Formula, Space group, Method, Result
CrBrCl2, "C2/m, no. 12", r2SCAN+U+rVV10, E_form -1.28 eV/atom
TiNb2O7, "Cm, no. 8", r2SCAN + spin-orbit coupling, energy separation of the spin-split valence bands 0.00 meV; spin-splitting energy ΔE (CB) 0.00 meV